* AlTlFr2F6 (110) surface (space group Fm-3m, No. 225), t_film = 12.9 Å: HISS electron affinity χ 1.66 eV
* ZrTeS4 (space group P2/m, No. 10), free-standing 2D crystal, 4 monolayers: HISS+SOC electron affinity χ 4.74 eV
* NaLaSe2 (space group R-3m), (10-10) surface, 12.5 Å film: LDA electron affinity χ 3.20 eV
* AcScTeO6 (space group P312), (11-20) surface, 5.4 Å film: HSE06 electron affinity χ 3.55 eV
* InLaOSe2 (110) surface (space group Aem2, No. 39), t_film = 7.9 Å: HISS electron affinity χ 3.59 eV
* BiHgBaNa (110) surface (space group F-43m, No. 216), t_film = 11.3 Å: HISS+SOC electron affinity χ 2.53 eV
* AlInTe3 (100) surface (space group P2_1/c, No. 14), t_film = 12.4 Å: PBEsol electron affinity χ 4.51 eV
* CaCsSbCl6 (11-20) surface (space group P312, No. 149), t_film = 3.5 Å: optPBE-vdW electron affinity χ 4.17 eV
* PbBa4At4, (001)-cut slab, ~11 Å thick, indexed on the ordered crystal's axes, outermost At replaced by Cl: HSE06 electron affinity χ 1.68 eV
* BeCdSe2 (space group Pmc21), (010) surface, 20.9 Å film: r2SCAN electron affinity χ 3.51 eV
* CoC4N2H4Cl2 (space group Cmmm), sheet, 1 layer: rVV10 (remark: doubtful) electron affinity χ 4.31 eV
* Si3C2Ge (space group Pmn21), (100) surface, 6.2 Å film: HSE06 (remark: doubtful: this k-mesh is coarse for a metal) electron affinity χ 4.44 eV